Ni4 P2 Zr1 (space group P42/mnm) was studied in r2SCAN meta-GGA, where its ρ_calc equals 7.64 g/cm3, its energy above the lowest-energy combination of other phases equals -20 meV per atom, its cohesion energy equals 5.29 eV per atom and its electronic density of states at the Fermi level N(EF) equals 0.82 per eV per atom.